rev-vdW-DF2 gives a 2-atom Mo cluster on monolayer MoTe2 (lowest form found, unreacted with the surface) (remark: the same calculation in r2SCAN+rVV10 missed its lab check; rests on an intact structure that is metastable against reacting with the surface) a formation energy per atom with respect to bulk metal of 3.87 eV and an average binding energy per atom of the supported cluster, free-atom reference (positive = bound) of 2.89 eV.

GGA-PBEsol predicts that cluster of 2 Co atoms on Si(111) terminated by a single H on each top Si atom (putative ground state, reactive adsorption included) (remark: the same calculation in r2SCAN+rVV10 missed its lab check; it reacts with the surface, and a lower structure may well be missing) has a formation energy per atom with respect to bulk metal of 1.19 eV and an average binding energy per atom of the supported cluster, free-atom reference (positive = bound) of 4.63 eV.

GGA-PBEsol predicts that an adsorbed aluminum cluster of 6 atoms on clean monoclinic HfO₂(1̄11) (most stable configuration found, no reaction with the surface) (remark: the same calculation in r2SCAN+rVV10 missed its lab check) has a formation energy per atom with respect to bulk metal of 0.76 eV, an average binding energy per atom of the supported cluster, free-atom reference (positive = bound) of 3.05 eV, a dissociation energy into adsorbed 4-atom and 2-atom clusters of 1.66 eV and a dissociation energy into adsorbed 3-atom and 3-atom clusters of 1.90 eV.

GGA-PBEsol gives Ir_5/α-cristobalite SiO₂(101), F coverage 4.9 per nm² (most stable configuration found, no reaction with the surface) (remark: the same calculation in r2SCAN+rVV10 missed its lab check; a lower flat form between the capping groups may have been missed; a cluster reacted with the surface in this method; the flat form may be barely stable, or a saddle; the flat form isn't level) a formation energy per atom with respect to bulk metal of 3.77 eV and an average binding energy per atom of the supported cluster, free-atom reference (positive = bound) of 4.60 eV.

GGA-PBEsol gives a 3-atom Cu cluster on the bare, p(2×2)-reconstructed Ge(100) surface with buckled dimers (most stable configuration found, no reaction with the surface) (remark: the same calculation in r2SCAN+rVV10 missed its lab check; may include a change of the surface itself; an atom lies within the surface) a formation energy per atom with respect to bulk metal of 0.66 eV and an average binding energy per atom of the supported cluster, free-atom reference (positive = bound) of 3.42 eV.

r²SCAN+rVV10 predicts that 2-atom Co nanocluster on adsorbate-free beta-Mo₂N(001) (most stable configuration found, no reaction with the surface) (remark: this method missed its lab check; rests on an intact structure that is metastable against reacting with the surface; the slab's magnetism may be an artefact; its magnetic state differs between methods; the reference is hcp Co, though this method puts fcc lower) has a formation energy per atom with respect to bulk metal of 1.15 eV.

r²SCAN+rVV10 predicts that Pd3 cluster adsorbed on the bare TiN(111) surface with Ti termination (most stable configuration found, no reaction with the surface) (remark: this method missed its lab check; the program warned about an electronic state; the slab's magnetism may be an artefact; this method wrongly makes the bulk metal magnetic) has a formation energy per atom with respect to bulk metal of -0.69 eV.

rev-vdW-DF2 predicts that a 3-atom Al cluster on a free monolayer of MoS2, with one top S in 16 missing (lowest form found, unreacted with the surface) (remark: the same calculation in r2SCAN+rVV10 missed its lab check; a much lower form may have been missed; a cluster changed between flat and heaped in this method; the flat form isn't level) has a formation energy per atom with respect to bulk metal of 0.56 eV and an average binding energy per atom of the supported cluster, free-atom reference (positive = bound) of 2.78 eV.

r²SCAN+rVV10 gives 5-atom Zn cluster on the Ru(0001) surface (most stable configuration found, no reaction with the surface) (remark: this method missed its lab check; a larger cell may hold a lower, longer shape) a formation energy per atom with respect to bulk metal of -0.50 eV, an average binding energy per atom of the supported cluster, free-atom reference (positive = bound) of 2.19 eV and a dissociation energy into adsorbed 3-atom and 2-atom clusters of 0.38 eV.

r²SCAN+rVV10 gives an adsorbed cobalt cluster of 3 atoms on single-layer WSe₂ (most stable configuration found, no reaction with the surface) (remark: this method missed its lab check; rests on an intact structure that is metastable against reacting with the surface; the reference is hcp Co, though this method puts fcc lower) a formation energy per atom with respect to bulk metal of 2.59 eV.

r²SCAN+rVV10 predicts that a 3-atom Co nanocluster on a single-layer 1T-HfS₂ nanosheet (most stable configuration found, no reaction with the surface) (remark: this method missed its lab check; rests on an intact structure that is metastable against reacting with the surface; the reference is hcp Co, though this method puts fcc lower) has a formation energy per atom with respect to bulk metal of 1.50 eV.

GGA-PBEsol predicts that a 3-atom Mo nanocluster on a single-layer 1T-PtSe₂ nanosheet (most stable configuration found, no reaction with the surface) (remark: the same calculation in r2SCAN+rVV10 missed its lab check; rests on an intact structure that is metastable against reacting with the surface; a lower structure may have been missed; the flat form isn't level) has a formation energy per atom with respect to bulk metal of 3.08 eV and an average binding energy per atom of the supported cluster, free-atom reference (positive = bound) of 4.04 eV.

r²SCAN+rVV10 predicts that 4-atom Co cluster on the Cu(111) surface (most stable configuration found, no reaction with the surface) (remark: this method missed its lab check; the reference is hcp Co, though this method puts fcc lower) has a formation energy per atom with respect to bulk metal of 1.29 eV.